We ran DFT-PBEsol on Al substituting for Ge in a sheet of SnGeS4 (25% Al) (remark: doubtful) and found that its total spin moment m_s of the cell is 0.000 Bohr magnetons and its highest spin moment of any atom is 0.000 Bohr magnetons.

We ran PBE+D3(BJ) on a 2D form of trigonal Cd₂AsI (P3m1) (3-layer) (remark: doubtful) and found that its E_vac − E_F is 4.00 eV.